First-principles data

Task: estimate the HSE06 on r²SCAN geometries result for a Ga atom (bonded to 4 O at 1.84 to 1.92 Å) in amorphous InGaZnO4 of low density (4.75 g/cm³) (defect-free, quenched sample 5) (remark: such values missed their lab check; a learned potential made the glass).
Answer: NQCC C_Q for Ga-71 25.8 MHz